crystal & system & theory & remark & reaction energy per additional molecule as coverage goes from 2.61 to 3.49 nm⁻² (negative if favourable) [eV] \\
\hline
clean rutile TiO2(110) & ordered monolayer of the carboxylic acid C13H23F3O2 (R-COOH → RCOO* + H*, R = 12,12,12-trifluorododecyl, H* on a surface anion) & BEEF-vdW on rev-vdW-DF2 geometries & not checked against measurements; sensitive to the slab's thickness; a small difference, which magnifies errors & -1.9 \\